We ran DFT (r2SCAN) on Ba₃Cu₂ [P-3m1] and found that its lightness in the CIE L*a*b* color space is 62, its CIELAB a* is 27, its b* coordinate in CIELAB colour space is -11 and its chroma C* is 29. We ran DFT (r2SCAN) on CaAuGa [Pnma] and found that its lightness in the CIE L*a*b* color space is 78, its CIELAB a* is -2, its b* coordinate in CIELAB colour space is -4 and its chroma C* is 5. We ran DFT (r2SCAN) on La₂Ir₄ZnSb₃ [P-4m2] and found that its lightness in the CIE L*a*b* color space is 73, its CIELAB a* is 2, its b* coordinate in CIELAB colour space is -1 and its chroma C* is 2. When Sb3As [R-3m] is calculated with r2SCAN+rVV10, the lightness in the CIE L*a*b* color space is 97, the CIELAB a* is 0.00, the b* coordinate in CIELAB colour space is 0.00 and the chroma C* is 0.00. We ran DFT (r2SCAN) on Y₃AlN [Pm-3m] and found that its lightness in the CIE L*a*b* color space is 79, its CIELAB a* is 4, its b* coordinate in CIELAB colour space is -3 and its chroma C* is 5. We ran DFT (r2SCAN) on Ca₂Au₃As [Fmmm] and found that its lightness in the CIE L*a*b* color space is 77, its CIELAB a* is -4, its b* coordinate in CIELAB colour space is 7 and its chroma C* is 8. When La₃Ni₉Si₂ [Immm] is calculated with DFT (r2SCAN), the lightness in the CIE L*a*b* color space is 80, the CIELAB a* is -1, the b* coordinate in CIELAB colour space is 5 and the chroma C* is 6. When Y₄GaSn₃ [Pmm2] is calculated with DFT (r2SCAN), the lightness in the CIE L*a*b* color space is 72, the CIELAB a* is 0.00, the b* coordinate in CIELAB colour space is -1 and the chroma C* is 1. We ran DFT (r2SCAN) on NiPt₂ [P-3m1] and found that its lightness in the CIE L*a*b* color space is 87, its CIELAB a* is 0.00, its b* coordinate in CIELAB colour space is 3 and its chroma C* is 3. We ran DFT (r2SCAN) on Y₂Zn₅Sn [Cmcm] and found that its lightness in the CIE L*a*b* color space is 77, its CIELAB a* is 4, its b* coordinate in CIELAB colour space is 1 and its chroma C* is 4. When Ta6Mo5Pd [Immm] is calculated with DFT (r2SCAN), the lightness in the CIE L*a*b* color space is 82, the CIELAB a* is 0.00, the b* coordinate in CIELAB colour space is 4 and the chroma C* is 4. We ran DFT (r2SCAN) on Sc3IrIn2Al3 [P-62m] and found that its lightness in the CIE L*a*b* color space is 77, its CIELAB a* is -1, its b* coordinate in CIELAB colour space is 7 and its chroma C* is 7. When Sc₂O₂Te [P6₃/mmc] is calculated with DFT (r2SCAN), the lightness in the CIE L*a*b* color space is 61, the CIELAB a* is 1, the b* coordinate in CIELAB colour space is -1 and the chroma C* is 2. When Ni₆SnSb [Pmm2] is calculated with DFT (r2SCAN), the lightness in the CIE L*a*b* color space is 78, the CIELAB a* is -1, the b* coordinate in CIELAB colour space is 12 and the chroma C* is 12. When Hf₆BAs₂ [P-62m] is calculated with DFT (r2SCAN), the lightness in the CIE L*a*b* color space is 79, the CIELAB a* is 0.00, the b* coordinate in CIELAB colour space is 4 and the chroma C* is 4. When YVGe [P4/nmm] is calculated with DFT (r2SCAN), the lightness in the CIE L*a*b* color space is 75, the CIELAB a* is -2, the b* coordinate in CIELAB colour space is 2 and the chroma C* is 3. When LaRh₂B₂ [I4/mmm] is calculated with DFT (r2SCAN), the lightness in the CIE L*a*b* color space is 72, the CIELAB a* is 2, the b* coordinate in CIELAB colour space is 1 and the chroma C* is 2. When MnPdGe [P-62m] is calculated with DFT (r2SCAN), the lightness in the CIE L*a*b* color space is 76, the CIELAB a* is 2, the b* coordinate in CIELAB colour space is 2 and the chroma C* is 3. We ran DFT (r2SCAN) on Ga₃Sn₅ [P4/mmm] and found that its lightness in the CIE L*a*b* color space is 94, its CIELAB a* is 3, its b* coordinate in CIELAB colour space is -1 and its chroma C* is 3. We ran DFT (r2SCAN) on NiPdTe [Pnma] and found that its lightness in the CIE L*a*b* color space is 77, its CIELAB a* is 2, its b* coordinate in CIELAB colour space is 8 and its chroma C* is 8. We ran DFT (r2SCAN) on L12 LaSn₃ and found that its lightness in the CIE L*a*b* color space is 87, its CIELAB a* is -1, its b* coordinate in CIELAB colour space is 3 and its chroma C* is 3. When BaPt₂Al [Pmmn] is calculated with DFT (r2SCAN), the lightness in the CIE L*a*b* color space is 78, the CIELAB a* is 4, the b* coordinate in CIELAB colour space is 5 and the chroma C* is 7. When Sr2Ir4Ge3As [P-4m2] is calculated with DFT (r2SCAN), the lightness in the CIE L*a*b* color space is 77, the CIELAB a* is 2, the b* coordinate in CIELAB colour space is 8 and the chroma C* is 9. We ran DFT (r2SCAN) on LiCaGe [Pnma] and found that its lightness in the CIE L*a*b* color space is 61, its CIELAB a* is 8, its b* coordinate in CIELAB colour space is -17 and its chroma C* is 18.